formula  system  functional  remark  barrier height measured from the adsorbed state [eV]
bare TiN(100) surface  reaction [CH3O3S]* + Ru(tmm)(CO)3 → [CH3O3S]Ru(tmm)(CO)2* + CO (Ru(tmm)(CO)3 = tricarbonyl(trimethylenemethane)ruthenium) at a full inhibitor layer of methanesulfonic acid (bound by MeSO3H → CH3SO3* + ½ H2; 5.6 per nm²), A = 1.78 nm² per cell  rev-vdW-DF2//r2SCAN+rVV10  not checked against measurements; its electronic state is in doubt  1.88